{"formula": "Sb2SeTe2", "case": "isolated sheet", "xc": "PBE", "lattice constant a [Å]": 4.232, "mean distance to the nearest neighbour [Å]": 3.008, "height between the outermost atoms [Å]": 7.095}